{"formula": "wurtzite BeO", "sg": "P63mc", "case": "In on Be's site", "xc": "r²SCAN with HSE06 band edges", "remark": "an unsure finite-size correction; the host's gap may be too narrow; this method missed its lab check", "transition level above valence band (-1/-3) [eV]": 9.14, "transition level below conduction band (-1/-3) [eV]": 0.42}
{"formula": "m-HfO2", "case": "strontium-nitrogen pair (Sr_Hf–N_O), charge state +3, 3-fold coordinated O site, C1 symmetry", "xc": "HSE06 at r²SCAN's lattice", "mean distance from N to 2 O neighbours (for the defect's N) [Å]": 1.247}
{"formula": "SiClF2(ads) → SiF2(ads) + Cl(ads) on NiSi(111) with mixed Ni/Si termination", "xc": "RPBE//rev-vdW-DF2", "activation barrier from the adsorbed reactant [eV]": 0.40}
{"formula": "amorphous phase of Al2SiO5", "case": "one He atom, one amorphous cell, at its Al3Si3O6 ring bottleneck, nearest atom 1.84 Å from the center in the gas-free matrix, minimum penetrant–matrix distance He–O 2.15 Å", "xc": "r²SCAN on r²SCAN+rVV10 geometries", "remark": "not checked against measurements; a learned potential made the glass", "barrier to permeation (highest point of the easiest path through the glass, relative to the free gas) [eV]": 0.89, "barrier to diffusion (highest point of the easiest path through the glass, relative to the lowest site) [eV]": 0.89}
{"formula": "hydrogenated amorphous silicon carbonitride (SiCN:H) with 39% H (modelled as Si36N22C28H54)", "case": "one He atom, at one cell's lowest site, centred 2.45 Å from the nearest atom of the undisturbed glass, closest contact He to H 2.53 Å", "xc": "r²SCAN+rVV10", "remark": "not checked against measurements; the glass is a bond-switching model", "solution energy (from the free gas, negative if bound) [eV]": -0.02, "zero-point correction to the solution energy [eV]": 0.02}
{"formula": "Cu2O", "sg": "Pn-3m", "case": "Sn migration by the interstitial mechanism, path: the lowest for long-range travel, charge +2", "xc": "r²SCAN", "remark": "a rival form or path lies close; not checked against measurements", "migration volume (positive if pressure raises the barrier) [Å³]": -9.6, "slope of the migration barrier with tensile biaxial strain in the (001) plane (minimum over orientations) [meV/%]": -58, "slope of the migration barrier with tensile biaxial strain in the (001) plane (maximum over orientations) [meV/%]": 64, "slope of the migration barrier with tensile strain under uniaxial stress along [110] (minimum over orientations) [meV/%]": -65, "slope of the migration barrier with tensile strain under uniaxial stress along [110] (maximum over orientations) [meV/%]": 41}
{"formula": "Si", "case": "nitrogen-gold pair (N_Si–Au_Si), q = +1, S = 1/2, approximately C1 symmetry", "xc": "HSE", "net spin on all the Au atoms [electrons]": 0.19, "net spin on all the N atoms [electrons]": 0.01, "net spin on all the Si atoms [electrons]": 0.81}
{"formula": "splitting of chemisorbed SiHBr into adsorbed SiBr and a hydrogen adatom on Si-terminated WSi2(112) with the tetragonal structure", "xc": "rev-vdW-DF2", "remark": "not checked against measurements; the surface itself rearranges", "reaction energy (each species adsorbed separately) [eV]": -0.18}
{"formula": "the gas-phase reaction SiH3(NMe2) → SiH4 + MeN=CH2", "xc": "ωB97M(2)//PBE0-D3(BJ)", "remark": "not checked against measurements", "activation enthalpy at 298 K (one step) [kJ/mol]": 333.4}
{"formula": "unpassivated, adsorbate-free Si(001) surface, 2×1", "case": "reaction AsH3(g) → AsH2* + H* (dissociative adsorption; AsH2 goes to the Si atom and H to the C atom) at the two atoms of one dimer (bare Si and bare C), A = 2.36 nm² per surface cell", "xc": "r²SCAN+rVV10", "remark": "this method missed its lab check on barriers", "activation barrier (from the adsorbed state) [eV]": 0.62, "transition-state energy (relative to the separated reactants) [eV]": -0.11, "reverse barrier [eV]": 2.48}
{"formula": "the reaction CH2CC* → CH2C* + C* on Ru(0001)", "xc": "harmonic transition-state theory on rev-vdW-DF2", "remark": "this method missed its lab check on barriers", "log10 of the forward rate constant in s⁻¹ (200 °C)": 2.3, "log10 of the forward rate constant in s⁻¹ (300 °C)": 4.1, "log10 of the forward rate constant in s⁻¹ (400 °C)": 5.4, "log10 of the backward rate constant in s⁻¹ (300 °C, per site at unit coverages)": -0.6}
{"formula": "wurtzite AlN with Sc on 8.33% of the cation sites", "case": "(0001) film at +3% biaxial strain, one quasi-random Al44Sc4N48 cell, single domain", "xc": "GGA-PBEsol", "remark": "not checked against measurements", "elastic constant C11 [GPa]": 310, "elastic constant C12 [GPa]": 107, "elastic constant C13 [GPa]": 113, "elastic constant C33 [GPa]": 216, "elastic constant C44 [GPa]": 119}
{"formula": "monoclinic ZrO2", "sg": "P21/c", "case": "Ge on Zr's site next to interstitial F, charge -1, on the O site with 3 Zr at 2.05 to 2.16 Å, atom: F with 3 Zr at 2.17 to 2.45 Å, 7 O at 2.39 to 2.77 Å and 1 Ge at 2.71 Å, part of the defect", "xc": "HSE06 ΔSCF on r²SCAN geometries", "remark": "such values missed their lab check, which had only other elements", "core-level F 1s binding-energy shift (relative to F on O's site at charge +1) [eV]": -1.72}
{"formula": "zinc-blende CdS", "case": "antimony atom occupying a sulfur lattice site", "xc": "r²SCAN with HSE06 band edges", "remark": "an unsure finite-size correction; may be too deep; this method missed its lab check", "transition level above valence band (+3/+1) [eV]": 0.35, "transition level below conduction band (+3/+1) [eV]": 1.76}
{"formula": "initially clean W(110) surface with F at a coverage of 1.2 × 10¹⁴ cm⁻²", "case": "recoil ejection of F from the surface, momentum imparted along the outward normal to the topmost atom, F, held to the surface by 2 F-W bonds, 0.85 nm² surface cell at 0 K", "xc": "r²SCAN+rVV10 on r²SCAN geometries", "remark": "the same calculation in r2SCAN missed its lab check on differences between elements' cohesive energies", "frozen-atom removal energy (to take neutral F far away with every atom frozen) [eV]": 5.18}
{"formula": "oxygen vacancy with incorporated hydrogen near the interface between amorphous HfO2 and the amorphous SiO2 beneath it", "case": "at a depth of 1.2 Å in amorphous HfO2 from interface 1", "xc": "HSE", "remark": "one site in one model; a nearby site is lower; a lower state of another sort isn't counted; a lower structure may be missing; the passivant doesn't stay bonded at the defect; includes a wider rearrangement of the stack; not checked against measurements", "binding energy (positive if bound) relative to a free H atom (Fermi level at the VBM of amorphous HfO2) [eV]": 5.80, "binding energy (positive if bound) relative to a free H atom (Fermi level at mid-gap of amorphous HfO2) [eV]": 3.02}
{"formula": "amorphous SiOCN network in which 11% of the atoms are hydrogen (simulation cell Si40O40N18C10H14)", "case": "reaction Si-N + HF → Si-F + H-N of one molecule with one Si-N bond, for one 1.73 Å bond between the attacked Si (bound to 3 O, 1 N) and the leaving N (bound to 1 H, 2 Si, at 116° and 116° to the bond), selected for a low-energy transition state", "xc": "rev-vdW-DF2 on r²SCAN+rVV10 geometries", "remark": "not checked against measurements; the glass is a bond-switching model", "energy of the molecule beside the bond before it reacts (relative to the free gas and the empty glass) [eV]": -0.75}
{"formula": "the reaction MoO2Cl2* + Al* → MoO2Cl* + AlCl* on Mo(111)", "xc": "RPBE//rev-vdW-DF2", "activation barrier from the separately adsorbed reactants [eV]": 0.47}
{"formula": "VBr3", "sg": "R-3", "xc": "r²SCAN+rVV10//rev-vdW-DF2", "remark": "not checked against measurements; open d shells are described poorly without a U", "harmonic free energy of formation at 200 °C (from solid V and Br2 gas at 1 bar) [eV/atom]": -1.100, "harmonic free energy of formation at 300 °C (from solid V and Br2 gas at 1 bar) [eV/atom]": -1.041, "harmonic free energy of formation at 400 °C (from solid V and Br2 gas at 1 bar) [eV/atom]": -0.983}
{"formula": "C adlayer on CsCl-type RuSi (110) with a mixed Ru–Si termination", "case": "in-plane cell area 0.97 nm²", "xc": "rev-vdW-DF2", "work function (1.0 per nm²) [eV]": 5.11, "mean Bader charge per adsorbate (1.0 per nm²) [e]": -1.91, "work function (4.1 per nm²) [eV]": 4.84, "mean Bader charge per adsorbate (4.1 per nm²) [e]": -2.04}
{"formula": "solid Al(C7H11N2)(Me)2 (C7H11N2 has SMILES CN(C)Cc1ccc[n-]1)", "case": "molecular solid, space group: P21/c, formula units per primitive cell: 4", "xc": "rev-vdW-DF2", "remark": "this method missed its lab check on differences between like compounds; this functional's sublimation energies depend on the pseudopotentials", "static sublimation energy (no vibrations) [kJ/mol]": 97.3, "sublimation enthalpy at 298 K (estimated as the static energy minus 2RT) [kJ/mol]": 92.3, "energy to separate the crystal into unrelaxed molecules [kJ/mol]": 100.1, "energy change of a free molecule on relaxing from its shape in the crystal [kJ/mol]": -2.8}
{"formula": "gas-phase dissociation InMe2(nPr)⁺ → InMe2 + nPr⁺ (rearranged)", "xc": "ωB97M-V//ωB97X-D3(BJ)", "remark": "not checked against measurements", "dissociation energy at 0 K [eV]": 2.07}
{"formula": "isolated hafnium adatom on an unsupported 2H-WS2 monolayer", "xc": "rev-vdW-DF2", "remark": "the same atoms are lower as another defect; not checked against measurements", "binding energy of the free neutral atom to the sheet (positive if bound) [eV]": 2.05}
{"formula": "Si-terminated PtSi(011) slab (axes b < a < c) carrying adsorbed SiFN(CH3)2", "xc": "RPBE//rev-vdW-DF2", "remark": "the same calculation in rev-vdW-DF2 missed its lab check", "formation energy (against CH4(g), NH3(g), SiH4(g), HF(g) and H2(g)) [eV]": 0.66}
{"formula": "gas-phase dissociative ionization e⁻ + SbH2Me → SbH2⁺ + CH3 + 2 e⁻", "xc": "PBE0-D3(BJ)//ωB97X-D3(BJ)", "remark": "not checked against measurements", "thermochemical threshold energy at 0 K [eV]": 11.09}
{"formula": "gaseous GeCl2(OSiH3)", "case": "name: dichloro(siloxo)germanium", "xc": "ωB97M-V//ωB97X-D3(BJ)", "remark": "not checked against measurements", "adiabatic electron affinity [eV]": 3.79}
{"formula": "N2 O1 Si2", "sg": "Cmc2_1, No. 36", "case": "vacancy-carbon pair (V_O–C_N), charge +1, atom: Si with 1 C at 1.67 Å and 2 N at 1.68 Å, 1.7 Å from the defect", "xc": "PBEsol ΔSCF on r²SCAN geometries", "remark": "such values missed their lab check; the frozen core may make Si's shifts 10 to 20% too large", "core-level Si 2p binding-energy shift (relative to the perfect crystal) [eV]": -0.38}
{"formula": "As1 Ga1", "sg": "F-43m, No. 216", "case": "ordered substitutional alloy with Be occupying 1/8 of the Ga sites, cell formula Ga7BeAs8, SG F-43m, charge 0, shear plane (111), shear direction [11-2], other σij = 0", "xc": "HSE06 on r²SCAN geometries", "remark": "not checked against measurements; a rough estimate, from a coarse k-mesh; earlier instabilities weren't tested", "ideal shear strength (estimated at r2SCAN's peak strain) [GPa]": 6.62}
{"formula": "HfMoGe", "sg": "Pnma", "case": "r2SCAN structure, axes b < a < c", "xc": "r²SCAN with spin–orbit coupling + Boltzmann transport with a constant mean free path", "remark": "the same calculation in r2SCAN missed its lab check", "apparent carrier density from the size of the mean Hall coefficient at 295 K [×10²² cm⁻³]": 4.87, "Hall mobility at 295 K per nm of mean free path [cm²/(V s)]": 0.510}
{"formula": "amorphous Ga-Zn-O with Ga:Zn = 5:1", "case": "Ga atom (bonded to 5 O at 1.90 to 1.99 Å) (the higher in coupling of 2 such), quenched structure 2, no defects", "xc": "HSE06 on r²SCAN geometries", "remark": "such values missed their lab check; a learned potential made the glass", "quadrupole coupling C_Q of ⁷¹Ga [MHz]": 13.6}
{"formula": "Ru-site Al in the Ru(0001)/a-SiO2/Ru(0001) junction enriched in O by 1.1 atoms/nm²", "case": "site in the electrode's interface layer (interface 1), CN(O) = 1, CN(Ru) = 9, 10.5×10¹³ cm⁻²", "xc": "LAK", "remark": "one site in one model; only its sign was checked against measurements", "shift of the electron barrier (positive if the effective work function rises) [eV]": -0.07}
{"formula": "hydrogenated amorphous silicon carbide (SiC:H) with 42% H (modelled as Si40C44H60)", "case": "one H2 molecule, at one cell's lowest site, centred 2.37 Å from the nearest atom of the undisturbed glass, closest contact H to H 2.32 Å", "xc": "r²SCAN+rVV10", "remark": "not checked against measurements; the glass is a bond-switching model", "solution energy (from the free gas, negative if bound) [eV]": -0.11, "zero-point correction to the solution energy [eV]": 0.06}